compound & case & theory & remark & result \\
\hline
Ta(NH2)(HF)F2 adsorbed on N-terminated ε-TaN(10-11) & - & rev-vdW-DF2 & some starts fell apart, so it may be short-lived & Bader net charge Q$_{ads}$ -0.02 e; Δφ on adsorption at 1.12 nm² per adsorbate 0.37 eV; harmonic ν$_{max}$ of the adsorbate 3379 cm⁻¹ \\
bare Rh(111) & ordered monolayer of the thiol C18H38S (R-SH → RS* + ½ H2, R = octadecyl), 5.36 molecules per nm², 1 per cell & rev-vdW-DF2 & this kind of calculation missed its lab check & monolayer thickness d between the uppermost atoms of the uncoated substrate and of the molecules, neglecting H 24.9 Å \\
m-hafnia & Si-O pair (Si$_{Hf}$–O$_{i}$), charge +1, at a 3-fold site of O, C1 symmetry, local vibrational mode: the only one, mainly a stretch of O-O & r2SCAN meta-GGA & its lab check passed, but had no case like this & ν$_{harm}$ 1056 cm⁻¹; harmonic LVM frequency with the defect's ¹⁶O replaced by ¹⁸O 1027 cm⁻¹; ω$_{harm}$ (¹⁶O → ¹⁸O at an O 1.35 Å from the defect O) 1027 cm⁻¹ \\
the (-401) twin boundary in β-Ga2O3 & - & r2SCAN meta-GGA & from thin grains and few k-points, so it can be tenths of an eV off; the two grains' band edges are offset, which narrows the gap & theoretical E$_{gap}$ 2.45 eV \\
reaction in which water breaks the Si-F bond of aqueous Si(OH)$_{2}$F-F & 3 additional explicit water molecules, pure water, associative mechanism & PBE0-D3(BJ)/SMD//B3LYP-D4 & this method missed its lab check; the change with temperature is unreliable & log10 of the reaction rate per bond in 1/s from the Eyring equation for pure water at 80 °C 5.0; log10 of the reaction rate per bond in 1/s from the Eyring equation for pure water at 160 °C 4.8 \\
a-In–Ga–Zn–O with cation ratio In:Ga:Zn = 3:1:1 & O atom (bonded to 4 In; 3.05 Å from the defect) at an O vacancy holding one H (charge -1; as H on metal; the missing O was bonded to 3 In; nearest metals In at 1.8 Å, In at 1.9 Å, In at 2.1 Å, Ga at 3.5 Å and In at 3.7 Å) & HSE06 on r²SCAN geometries & such values missed their lab check; a learned potential made the glass; it may ionize in a larger cell; metals trap two of the electrons, and in HSE06 such forms are almost never as stable as charge +1 & ¹⁷O QCC (C_Q) 1.63 MHz \\
pristine Ru(0001) & reaction MoCl5 → MoCl4* + Cl* at a full inhibitor layer of acetic acid (bound by AcOH → C2H3O2* + ½ H2; 7.6 per nm²), 1.57 nm² slab cell, gas phase at 10 Pa & transition-state theory on r²SCAN+rVV10 & not checked against measurements; a product has no bond to the surface, and might desorb; each molecule is taken to wait as the bound ion; the inhibitors move aside, over an unknown barrier; with estimated vibrations & log10 of the backward rate constant (s⁻¹) at 400 °C 5.1 \\
RP-structured Ba$_{2}$TiO$_{4}$ & (001) epilayer with -2% biaxial strain, sp. gr. I4/mmm & DFT-LDA & not checked against measurements & total-energy difference (strained minus stress-free cell) 72.6 meV per formula unit; average in-plane stress (tensile positive) -6.0 GPa \\